HSE06 run on Ru6Ag6CuNi3 (Fmm2), +2.25% shear strain between [001] and [100] finished: calculated E_g = 0.00 eV
r2SCAN run on Mg2HfTiN4 (P1) finished: heat of formation = -1.67 eV atom⁻¹